C6H12Te2 (P-1) by r2SCAN+D3(BJ) → calculated smallest direct gap 1.427 eV
Ti5Fe3 (Cmmm) by PBEsol → lowest optical phonon at the zone centre (negative if imaginary) 145.8 cm⁻¹
Pd2NiGe4 (R-3m) by PBEsol (remark: without LO-TO splitting) → highest zone-center phonon 285 cm-1
Li3YAs2 (P-3m1) by HSE06 → lowest optical phonon at the zone centre (negative if imaginary) 129.8 cm⁻¹
V3B2 (P4/mbm), biaxially strained by +1.6% in the (001) plane, cell otherwise fixed by vdW-DF-cx → reflectance at 589 nm 53.90 %, refractive index at 589 nm 3.828, extinction coefficient at 589 nm 3.147, refractive index at 193 nm 1.512, extinction coefficient at 193 nm 2.265
LuCuO3 (Pbcm) by HSE06 → calculated band gap 2.28 eV
Pb2Mg3SnS6 (P3m1) by PBEsol → formation energy -0.94 eV/atom
Sb2S2Se (R-3m) by PET-OMat-S+D3(BJ) (machine-learned potential) → formation energy -0.30 eV/atom
Hf4O4TeS3 (Amm2) by vdW-DF3-opt2 → calculated band gap 0.43 eV
C5H13O3P (P21/c) by rVV10 → electron effective mass 0.64 m_e
In2GeS5 (P1) by SCAN → hole mass (harmonic mean over directions) 0.879 m_e
HgCd3Te4 (R3m) by HSE06 → density 6.157 g/cm³, mean distance to the nearest neighbour 2.841 Å, lattice constant a 4.642 Å, lattice constant c 45.45 Å, mean distance from the Te site to its 4 nearest neighbours 2.842 Å
C7H3F2N (P21/m) by rVV10 → shear modulus (Hill average) 5.07 GPa, Young's modulus (Hill average) 13.50 GPa, Poisson's ratio (Hill average) 0.332
TlIrS2 (P63/mmc), on the lattice of CsIrS2 by r2SCAN → shear modulus (Hill average) 20.86 GPa, Young's modulus (Hill average) 54.66 GPa, elastic constant C11 127.9 GPa, elastic constant C12 33.78 GPa, elastic constant C13 29.73 GPa, elastic constant C33 45.55 GPa
PdAu3Sn6 (P3m1) by optB86b-vdW (remark: doubtful: the average over energy may be far from the value at the Fermi level itself, and can even change the other way) → density of states within about 0.2 eV of the Fermi level 0.425 states/eV per atom
ZrTaSiSn (P3m1) by PET-MAD-S 1.6 (machine-learned potential) → lowest optical phonon at the zone centre (negative if imaginary) 42.59 cm⁻¹
SnW2O8 (P-3m1) by rev-vdW-DF2 → calculated band gap 3.86 eV
Zr2O (P-3m1) by mBEEF → density of states within about 0.2 eV of the Fermi level 0.281 states/eV per atom, mean Fermi velocity 5.788 10⁵ m/s
ZrNb3O6 (R-3) by r2SCAN → volume 14.1 Å³/atom
InAl3As2P2 (P3m1), under uniaxial strain of -1.5% in the [11-20] direction, other dimensions fixed by PBEsol → hole mass (harmonic mean over directions) 0.309 m_e, energy relative to the unstrained cell 2.219 meV/atom, uniaxial stress, positive in tension -1.995 GPa
MgNi4Ga3 (R-3m), at 4 gigapascals by PBEsol → volume 11.9 Å³/atom
antiperovskite Sc3InN, biaxially strained by +2.4% in the (111) plane, cell otherwise fixed by PBEsol → density of states within about 0.2 eV of the Fermi level 0.496 states/eV per atom, energy relative to the unstrained cell 16.39 meV/atom, mean in-plane stress, positive in tension 6.173 GPa
ZrVSi2O7 (C2), collinear AFM, moments changing sign from one (001) plane to the next by HSE06 → calculated band gap 2.99 eV
VFe4AlSi2 (R3m), R3m configuration, 25% heteroatomic pairs by MACE-MPA-0 (machine-learned potential) → shear modulus (Hill average) 120.8 GPa, Young's modulus (Hill average) 309.3 GPa, highest zone-centre vibration of the computed cell 355.6 cm⁻¹, energy relative to the R-3m order with 100% unlike pairs 50.91 meV/atom, Poisson's ratio (Hill average) 0.280, longitudinal speed of sound in a polycrystal 7.605 km/s